| formula | system | theory | remark | EB(Ga 2p3/2) − EB(substrate Ga 2p3/2) [eV] | Ga 2p3/2 BE shift from the substrate line (initial-state part only) [eV] | final-state (screening) contribution to the Ga 2p3/2 binding energy shift from the substrate line [eV] |
|---|---|---|---|---|---|---|
| amorphous InGaZnO₄ bearing 6.9 OH groups per square nanometer | surface Ga atom (bonded to 4 O, and to N of the adsorbate; 2.3 Å below the adsorbate-free surface's top heavy atom) beside intact adsorbed HNMe2, adsorbed at an areal density of 0.86/nm² | r2SCAN ΔSCF on r2SCAN+rVV10 geometries | its lab check passed, but had no case like this; one small patch, and a learned potential made the glass; the surface is metastable, as it has a lower form | 0.45 | 0.28 | 0.17 |